DFT results

| formula | space group | functional | result |
|---|---|---|---|
| Na4Ni7O24P6 | #8 | r2SCAN+U | elastic stiffness C11 181 GPa; elastic stiffness C12 58.3 GPa; elastic stiffness C13 37.6 GPa; elastic stiffness C22 163 GPa; elastic stiffness C23 44.5 GPa; elastic stiffness C33 183 GPa |
| Ba8In2P | #12 | DFT (r2SCAN) | elastic stiffness C44 3.8 GPa; elastic stiffness C55 4.2 GPa; elastic stiffness C66 9.7 GPa; elastic stiffness C15 -1.7 GPa; elastic stiffness C25 2.4 GPa; elastic stiffness C35 -0.2 GPa |
| CaFeO14P4V | #1 | r2SCAN+U | hole effective density of states (Nv) at 300 K 7.1e+20 cm⁻³; splitting between the top valence band and the next same-spin band 0.03 eV; energy separation between the spin-up and spin-down valence-band maxima 1.59 eV |
| Cu6Zn5 | #71 | DFT (r2SCAN) | L* 87; color coordinate a* 4; CIE 1976 b* coordinate 15; CIELAB chroma 16 |
| Ti4MnCo | P4/mmm | DFT (r2SCAN) | manganese site moment 3.56 Bohr magnetons; cobalt site moment 1.21 Bohr magnetons |
| Pd2ZnAl8 | C2/m | DFT (r2SCAN) | elastic shear modulus 58.0 GPa; E-modulus 148 GPa; Poisson ratio (ν) 0.28; mass density 4.73 g cm⁻³; bulk modulus B 109 GPa; universal anisotropy index (5G_V/GR + KV/KR − 6) 0.30 |
| S5Sc7Si | #63 | DFT (r2SCAN) | mean atomic volume 18 Å³/atom |
| Ir4ZnAl3 | R-3m | DFT (r2SCAN) | DOS at the Fermi level 0.13 per eV per atom |
| Ba2IrO4 | #139 | DFT (r2SCAN) | real relative permittivity (n² − k²) at 633 nm 5.1; absorptive part ε2 of the complex permittivity for 633 nm light 0.45 |
| Li2Mo2NpO10 | #2 | r2SCAN+U | shortest Mo–O distance 1.75 angstrom; shortest Np–O distance 1.78 angstrom; shortest Li–O distance 2.00 angstrom |
| K2Se3Ti | #15 | r2SCAN with spin–orbit coupling | SOC-induced valence-band spin splitting 0.00 meV; k-linear spin-splitting coefficient of the valence band 0.00 eV Å; conduction-electron spin splitting 0.00 meV; spin-splitting coefficient αCB 0.00 eV Å |
| Sc4AsSe3 | Cmmm | DFT (r2SCAN) | real relative permittivity (n² − k²) at 633 nm 0.41; absorptive part ε2 of the complex permittivity for 633 nm light 2.6 |
| C13H11CuN3O6 | #2 | r2SCAN+rVV10 | hole effective mass at 19° from [10−1] 21 m0; mh* (16° from b) 33 m0 |
| Y3SbO7 | P-1 | DFT (r2SCAN) | hydrostatic pressure coefficient of the energy gap 31.0 meV/GPa; computed change in band gap per unit volumetric strain -4.97 eV; computed volume deformation potential of the minimum direct band gap -5.06 eV; bulk modulus B 160 GPa |
| Cr2FeMn | #47 | DFT (r2SCAN) | real relative permittivity (n² − k²) at 633 nm 17; absorptive part ε2 of the complex permittivity for 633 nm light 24 |
| C14H11O4Rb | #15 | r2SCAN+rVV10 | hole effective mass along the b axis 1.3 m0; hole effective mass at 4° from the c axis 2.7 m0; m* of holes at 4° from the normal to (100) 28 m0 |